Simulation summary

[ωB97M-V/SMD//B3LYP-D4] aqueous oxidation of the Si-H bond of Si-H on the dimer of a nine-atom cage cut from Si(100) and capped with H (a cluster model of silicon) by peracetic acid, 3 further explicit waters, etchant at 1 mol/L, one-step oxidation (remark: this method missed its lab check): electronic energy of the transition state relative to the separated reactants (Si-O forms, H-O forms, Si-H breaks, O-O breaks and H transfer) = 81.6 kJ/mol